| Crystal | Symmetry | Method | Result |
|---|---|---|---|
| InScGe₂O₇ | C2 | GW (G0W0@r2SCAN) | computed bandgap energy 5.21 eV |
| Ag₂CdZn₃Al₂S₈ | P1 | mBEEF | CBM effective mass 0.24 m_0 |